{"compound": "Sr₂Rh₃Mg", "space_group": "#166", "method": "PET-OMat-S (machine-learned potential)", "max. Γ phonon freq. (computed cell) [cm⁻¹]": 282.3}
{"compound": "Pd4S", "space_group": "P-421c", "system": "+1.2% uniaxial strain along [100]", "method": "r2SCAN+SOC", "density of states within about 0.2 eV of the Fermi energy [states/eV per atom]": 0.513, "strain energy per atom [meV/atom]": 0.874, "longitudinal stress in uniaxial tension (+) or compression (−) [GPa]": 1.609}